Calculated properties

[r2SCAN+D4] Cl₄O₃ (No. 1): mass density = 1.77 g/cm^3
[r2SCAN] LiMg4HgTl4 (P63/mmc): mass density = 7.90 g/cm^3, decomposition energy ΔE_d (compound minus competing phases) = 40 meV/atom, atomisation energy per atom = 1.82 eV/atom, total density of states (TDOS) at E_F = 0.34 per eV per atom
[r2SCAN] Bi (No. 164): mass density = 8.63 g/cm^3, atomisation energy per atom = 2.24 eV/atom, total density of states (TDOS) at E_F = 0.125 per eV per atom; vs measured: Bi (R-3m): cohesive energy = 2.15 eV per atom (0 K); Bi (native bismuth, R-3m): density = 9.8 g/cm³
[r2SCAN+rVV10] BeHF (No. 12): mass density = 1.39 g/cm^3, decomposition energy ΔE_d (compound minus competing phases) = 63 meV/atom, atomisation energy per atom = 4.10 eV/atom
[r2SCAN] BaLiSb (No. 194): mass density = 4.58 g/cm^3, atomisation energy per atom = 3.20 eV/atom
[r2SCAN+rVV10] VK₄I₆ (No. 229): mass density = 3.39 g/cm^3, decomposition energy ΔE_d (compound minus competing phases) = 63 meV/atom, atomisation energy per atom = 2.98 eV/atom
[r2SCAN] ordered TlBr₀.₅Cl₀.₅ (No. 225): mass density = 7.22 g/cm^3, decomposition energy ΔE_d (compound minus competing phases) = 9 meV/atom, atomisation energy per atom = 2.77 eV/atom
[PBE] B2 CoFe (No. 221): mass density = 8.28 g/cm^3, decomposition energy ΔE_d (compound minus competing phases) = -6 meV/atom, atomisation energy per atom = 5.03 eV/atom, total density of states (TDOS) at E_F = 0.72 per eV per atom; vs measured: density = 8.23 g/cm³ (wairauite, calculated from X-ray cell)
[r2SCAN+rVV10] Cs₂CuIrC₆N₆ (No. 225): mass density = 3.72 g/cm^3, atomisation energy per atom = 5.63 eV/atom
[PBE] CrBa₂O₄ (No. 11): mass density = 4.99 g/cm^3, decomposition energy ΔE_d (compound minus competing phases) = 51 meV/atom, atomisation energy per atom = 5.38 eV/atom
[PBE] Pb2Cu2F15 (P-1): mass density = 4.22 g/cm^3, decomposition energy ΔE_d (compound minus competing phases) = 45 meV/atom, atomisation energy per atom = 3.07 eV/atom
[PBE] SrMgGe (Pnma): mass density = 3.90 g/cm^3, atomisation energy per atom = 2.82 eV/atom, total density of states (TDOS) at E_F = 0.02 per eV per atom
[PBE] Al₃FeZr₂ (No. 53): mass density = 5.25 g/cm^3, decomposition energy ΔE_d (compound minus competing phases) = -2 meV/atom, atomisation energy per atom = 5.09 eV/atom, total density of states (TDOS) at E_F = 0.94 per eV per atom
[r2SCAN] orthorhombic InLiSe₂: mass density = 4.39 g/cm^3, decomposition energy ΔE_d (compound minus competing phases) = -82 meV/atom, atomisation energy per atom = 3.31 eV/atom; vs measured: density = 4.47 g/cm³ (orthorhombic)
[r2SCAN] GaPd₂LiO₆ (No. 162): mass density = 5.32 g/cm^3, atomisation energy per atom = 4.06 eV/atom
[optB86b-vdW] ilmenite AgSbO₃ (No. 148): mass density = 6.60 g/cm^3, decomposition energy ΔE_d (compound minus competing phases) = 10 meV/atom
[r2SCAN] B2 TiOs (Pm-3m): mass density = 13.52 g/cm^3, decomposition energy ΔE_d (compound minus competing phases) = -276 meV/atom, atomisation energy per atom = 7.21 eV/atom, total density of states (TDOS) at E_F = 0.16 per eV per atom
[r2SCAN] Al₂TiGe (No. 119), without spin polarization: mass density = 4.73 g/cm^3, atomisation energy per atom = 4.30 eV/atom, total density of states (TDOS) at E_F = 0.24 per eV per atom
[r2SCAN+rVV10] TlSbAs₂O₆ (No. 164): mass density = 5.05 g/cm^3, decomposition energy ΔE_d (compound minus competing phases) = 89 meV/atom, atomisation energy per atom = 4.11 eV/atom
[PBE] Zn₂Ni₅Ce₂ (No. 166): mass density = 8.52 g/cm^3, decomposition energy ΔE_d (compound minus competing phases) = 39 meV/atom, atomisation energy per atom = 4.22 eV/atom, total density of states (TDOS) at E_F = 1.27 per eV per atom
[PBE] hexagonal MnK₂F₆: mass density = 2.91 g/cm^3, decomposition energy ΔE_d (compound minus competing phases) = -53 meV/atom, atomisation energy per atom = 4.11 eV/atom; vs measured: density = 2.93 g/cm³ (hexagonal, pycnometry)
[r2SCAN+rVV10] SnTl₂Te₂ (No. 166): mass density = 7.79 g/cm^3, decomposition energy ΔE_d (compound minus competing phases) = 20 meV/atom, atomisation energy per atom = 2.94 eV/atom
[r2SCAN] antifluorite Li₂Te: mass density = 3.40 g/cm^3, decomposition energy ΔE_d (compound minus competing phases) = -254 meV/atom, atomisation energy per atom = 3.00 eV/atom; vs measured: density = 3.39 g/cm³ (fluorite, X-ray), cohesive energy = 2.97 eV per atom (heats of formation)
[r2SCAN] Au₂PtRb₂ (No. 71): mass density = 9.11 g/cm^3, atomisation energy per atom = 3.04 eV/atom, total density of states (TDOS) at E_F = 0.26 per eV per atom
[PBE] PbPdLi₂ (No. 216): mass density = 7.79 g/cm^3, decomposition energy ΔE_d (compound minus competing phases) = -63 meV/atom, atomisation energy per atom = 2.90 eV/atom, total density of states (TDOS) at E_F = 0.36 per eV per atom
[r2SCAN+U] Li3V2O5 (P1): mass density = 3.93 g/cm^3, decomposition energy ΔE_d (compound minus competing phases) = 31 meV/atom
[r2SCAN+rVV10] ordered ZnTe₀.₂₅S₀.₇₅ (No. 215): mass density = 4.71 g/cm^3, decomposition energy ΔE_d (compound minus competing phases) = 54 meV/atom, atomisation energy per atom = 3.12 eV/atom
[r2SCAN] BeF2 (I-43m): mass density = 1.63 g/cm^3, decomposition energy ΔE_d (compound minus competing phases) = 15 meV/atom, atomisation energy per atom = 5.34 eV/atom; vs measured: BeF2 (amorphous, glass): density = 1.99 g/cm³; BeF2 (phase not stated): cohesive energy = 1502 kJ/mol (atomization energy of the solid, per formula unit)
[r2SCAN+rVV10] CuBiSCl₂ (No. 63): mass density = 5.84 g/cm^3, decomposition energy ΔE_d (compound minus competing phases) = 21 meV/atom, atomisation energy per atom = 3.26 eV/atom
[r2SCAN] Ba2ThHfO6 (I4/m): mass density = 7.91 g/cm^3, decomposition energy ΔE_d (compound minus competing phases) = 39 meV/atom, atomisation energy per atom = 6.96 eV/atom
[r2SCAN] Mg3Mn3V2S8 (P-3m1): mass density = 3.61 g/cm^3, atomisation energy per atom = 4.31 eV/atom
[r2SCAN+U+rVV10] Mn₄AsCl₅ (No. 10): mass density = 3.60 g/cm^3, decomposition energy ΔE_d (compound minus competing phases) = -17 meV/atom